Simulation summary

compound, space group, system, functional, remark, result
monoclinic InScTe3, "Cc, no. 9", "substitutional Mn impurity at the Sc site, 1 in 6", r2SCAN+rVV10, -, "lattice constant a 4.272 Å; b lattice parameter 21.59 Å; c lattice constant 7.060 Å; ⟨d_NN⟩ (dopant site, 6-fold coordination) 2.884 Å; ΔV/V (per-atom volumes) -1.408 %"
hexagonal Cu2Hf, "P6/mmm, no. 191", "(11-20) slab, 12.7 Å film", r2SCAN meta-GGA, -, average nearest-neighbor distance 2.553 Å; separation of the film's two opposite outermost atomic planes 10.58 Å; minimum atomic pair distance r_min 2.417 Å
orthorhombic CuO3Sr2, "Immm, no. 71", "substitutional C impurity at the O site (next to 2 Cu), 6.67% C", GGA-PBEsol, -, density of states within about 0.4 eV of the Fermi energy 0.244 states/eV per atom
orthorhombic AsSb, "Imm2, no. 44", -, HSE06+D3(BJ), doubtful, density of states within about 0.4 eV of the Fermi energy 0.078 states/eV per atom
trigonal Cu2LaSb2Sr, "P-3m1, no. 164", "(11-20) slab, 4.4 Å film", r2SCAN+SOC, -, work function φ 3.17 eV
alpha-PbO2-type O2Sn, -, "(110) slab, 11.0 Å film", r2SCAN meta-GGA, -, specific surface energy 1.50 J m⁻²
trigonal InO3Si, "P-31m, no. 162", "(11-20) slab, 9.5 Å film", mBEEF, doubtful: it includes the strain energy of another functional's geometry, specific surface energy 0.92 J m⁻²
Ba2GaAl, R3m, "neutral Ga-on-Al antisite, 28-atom cell", GGA-PBEsol, -, density of states within about 0.4 eV of the Fermi energy 0.939 states/eV per atom
monoclinic C2CsN5, "C2/c, no. 15", "(001) slab, 15.0 Å film", r2SCAN+SOC, -, valence band maximum below the vacuum level 6.83 eV
tetragonal Al3AsP2, "P-4m2, no. 115", "neutral Al monovacancy (site 1 of 4), 48-atom cell, from the pure elements", HSE06 hybrid DFT, doubtful: it includes the strain energy of another functional's geometry, E_form 5.83 eV
tetragonal AlCu4Zn4, "I4/mmm, no. 139", -, r2SCAN meta-GGA, -, E_form -0.08 eV atom⁻¹
tetragonal AlW, "P4/nmm, no. 129", "(100) slab, 13.0 Å film", GGA-PBEsol, -, specific surface energy 2.92 J m⁻²
tetragonal BaIrP2Rh, "I-4m2, no. 119", "(100) slab, 3.9 Å film", HSE06 hybrid DFT, -, computed band gap 0.00 eV
rhombohedral Rh4Sc3Zn, "R-3m, no. 166", "(10-10) slab, 5.1 Å film", HISS, -, work function φ 3.61 eV
monoclinic Ag3C6K2Rb, "C2/m, no. 12", -, GGA-PBEsol, -, hole eff. mass (directional harmonic avg.) 0.981 m0; Voigt–Reuss–Hill shear modulus 15.71 GPa; Young's modulus E in the Hill approximation 40.55 GPa; ω_max(Γ) of the simulation cell 1980 cm^-1; ΔE_mix vs. P4/mmm KAgC2 and P4/mmm RbAgC2 2.788 meV atom⁻¹; Hill-averaged Poisson ratio 0.291
monoclinic CoNi2Pt3, "C2/m, no. 12", -, DFT-LDA, -, density of states within about 0.2 eV of the Fermi energy 1.423 states/eV per atom; DOS spin polarization near E_F -59.24 %; largest single-site spin moment (m_max) 1.764 μB